Calculated properties

r²SCAN+rVV10 run on monoclinic ZrMo2O8 (C2/m), calculated at 300 K finished: κ_L along a = 2.1 W/m·K, lattice thermal conductivity along the b axis = 2.8 W/m·K, lattice thermal conductivity along [001] = 1.5 W/m·K
r²SCAN run on tetragonal ordered Mg0.25Cd0.25Zn0.5Te (I-42m) finished: temperature derivative of the valence band maximum energy at 300 K without thermal expansion = 0.22 meV/K, zero-point shift ΔE_VBM without lattice expansion = 29 meV, VB edge energy shift ΔE_v at 300 K excluding lattice expansion = 79 meV
r²SCAN+U and HSE06 run on BaVSi2O7 (I4/m) finished: low-frequency dielectric constant = 11
r²SCAN+rVV10 run on zinc-blende MgSe, calculated at 300 K finished: median MFP of heat-carrying phonons = 84 nm, median v_g of heat-carrying phonons = 2.6 km s⁻¹, median heat-carrier lifetime = 30 ps